Within DFT (r2SCAN), YNi4Ge (space group P-6m2) is found to have a density of 7.90 g/cm³, an energy above competing phases of 41 meV/atom, a cohesive energy of 4.87 eV/atom and a states at Fermi level of 0.50 per eV per atom. Within optB86b-vdW, Ru<sub>11</sub>BrClO<sub>47</sub> (space group No. 1) is found to have a density of 3.45 g/cm³ and an energy above competing phases of 47 meV/atom. C7N2S2F5 (space group C2/c) was studied in r2SCAN+rVV10, where its density equals 2.18 g/cm³, its energy above competing phases equals 347 meV/atom and its cohesive energy equals 5.09 eV/atom. Mo<sub>16</sub>Ga<sub>7</sub>B<sub>16</sub> (space group No. 25) was studied in revTPSS, where its density equals 8.41 g/cm³ and its states at Fermi level equals 0.26 per eV per atom.